Calculated properties

Compound, Symmetry, Method, Result
rhombohedral CaY2Ni9, R-3m, DFT (r2SCAN), calculated band gap 0.00 eV
orthorhombic Y7Pd2Se2, Imm2, DFT (r2SCAN), Y 4d contribution to N(EF) in states per eV per Y atom 0.80; Pd 4d contribution to N(EF) in states per eV per Pd atom 0.12; Se 4p contribution to N(EF) in states per eV per Se atom 0.050
orthorhombic CrNiRh, Imm2, DFT (r2SCAN), magnetic moment per atom 0.00 μB per atom
monoclinic YPd8Au2, C2/m, DFT (r2SCAN), average Bader volume per Y atom 12.8 Å^3; average Bader volume per Pd atom 16.3 Å^3; average Bader volume per Au atom 17.6 Å^3
orthorhombic VWCoIr, Pmmm, DFT (r2SCAN), number of electrons in occupied 5d states per Ir atom 7.9; DOS-weighted average of E − EF over occupied Ir 5d states -3.74 eV
monoclinic GdAgW2O8, C2/m, DFT (r2SCAN), mh* (12° from a*) 1.3 m0; mh at 12° to [001] 8.9 m0
orthorhombic Ir2Zn3Al8, Cmmm, DFT (r2SCAN), average Bader volume per Ir atom 38.7 Å^3; average Bader volume per Zn atom 21.4 Å^3; average Bader volume per Al atom 9.1 Å^3
tetragonal BaSrRh2Sn2, P4mm, DFT (r2SCAN), bulk resistivity times mean free path along the axis where the product is largest 26.9 ×10⁻¹⁶ Ω m²; degree of transport spin polarisation 12 %